RbAg2F4 [C2/c]
functional: r2SCAN
energy offset ΔE to the next same-spin valence band: 0.00 eV